Calculations on Ti3TaN2 in Cmcm with r2SCAN meta-GGA yield an intermediate-to-maximum principal plasma frequency ratio of 0.59, a solar absorptance of a flat surface of 45 %, a light transmittance τ_v of a layer of thickness 10 nm under daylight illumination of 23 %, a −ε_1/ε_2 at 633 nm of 0.00, a reflectivity R(λ = 633 nm) of 53 % and a polarization-dependent reflectance difference (633 nm) of 1 points.
Calculations on BiSbTe2 in P3m1 with r2SCAN meta-GGA (remark: only rough, in a semimetal) yield an intermediate-to-maximum principal plasma frequency ratio of 0.93.